Calculated properties

r²SCAN run on V_N near the interface of coherently strained Al0.25Ga0.75N on GaN(0001), 4.1 Å into the Al0.25Ga0.75N from interface 2, the N face, (000-1), of GaN against Al0.25Ga0.75N, at a site bonded to 1 Al + 3 Ga (remark: one site in one model; one charge is only metastable; the same calculation in HSE06 missed its lab check) finished: energy of the +3/+2 transition level relative to the valence-band edge of GaN = -0.13 eV, energy of the +3/+1 transition level relative to the valence-band edge of GaN = -0.14 eV, energy of the +2/+1 transition level relative to the valence-band edge of GaN = -0.15 eV, energy of the +1/0 transition level relative to the valence-band edge of GaN = 2.43 eV, energy of the 0/-1 transition level relative to the valence-band edge of GaN = 2.71 eV